DFT results

Formula, Space group, Method, CIELAB lightness L*, a* (CIELAB colour), CIE b*, C*_ab
BaMg4Ge2Si, "P4/mmm, #123", r2SCAN meta-GGA, 77, -1, -4, 4